Simulation summary

ramsdellite manganese(IV) oxide, (001) surface plane, 9.2 Å film by GGA-PBE (remark: not the ground state; doubtful: it includes the strain energy of another functional's geometry) => surface energy 0.56 J/m2
Y2In2Ga3AlN8 (Pm) by HSE (remark: doubtful: it includes the strain energy of another functional's geometry) => energy of mixing from In4Ga3AlN8 and Y4Ga3AlN8 in the Pm structure 22.23 meV/atom
YSc2N3 (P-3m1) by LDA => density of states within about 0.4 eV of the Fermi level 0.045 states/eV per atom
Na3LiH4 (Pm-3m) by PET-OMAD-S (machine-learned potential) => bulk modulus 24 GPa
Ti2PtPdSi2 (Pmn21) by MACE-MPA-0 (machine-learned potential) => bulk modulus 178 GPa
AlInO3 (R3c) by GGA-PBE => mean electron effective mass 0.30 m_e
rhombohedral perovskite BiAlO3, Bi-site Pb, 1 in 8 by MACE-MPA-0 (machine-learned potential) => substitution energy 0.66 eV
MgCd2ZnTe2Se2 (P1) by GGA-PBE => hole mass (harmonic mean over directions) 0.215 m_e, energy of mixing from MgCd2ZnTe4 and MgCd2ZnSe4 in the I-4 structure 8.729 meV/atom
Zn2ZrTiO6 (C2/m) by GGA-PBE => bulk modulus 131 GPa
CoVP2 (P63/mmc) by GGA-PBE => lowest optical phonon at the zone centre (negative if imaginary) 130.2 cm⁻¹
akimotoite (MgSiO3) (R-3), (11-20) surface, 4.8 Å film by GGA-PBE => mean distance to the nearest neighbour 1.771 Å, distance between the film's outermost nuclei 4.248 Å, shortest distance between two atoms 1.675 Å
rock-salt NaCl, (110) surface plane, 21.8 Å film by GGA-PBEsol => surface energy 0.35 J/m2; vs expt.: NaCl (Fm-3m): surface energy = 0.3 J/m² (in air, splitting)
magnesium silicon nitride (MgSiN2) (P3m1), (11-20) surface plane, 6.2 Å film by GGA-PBEsol => surface energy 1.08 J/m2
Hf3AsPS3 (P-6) by revPBE (remark: doubtful: the cell and its end members may not have kept one structure) => energy of mixing from Hf3As2S3 and Hf3P2S3 in the P-62m structure -1.504 meV/atom
SnCdTe2 (R-3m), (11-20) surface, 6.5 Å film by LDA => surface energy 0.52 J/m2
LuN (Fm-3m), (001) surface, 7.0 Å film by GGA-PBE (remark: doubtful: it includes the strain energy of another functional's geometry) => surface energy 1.17 J/m2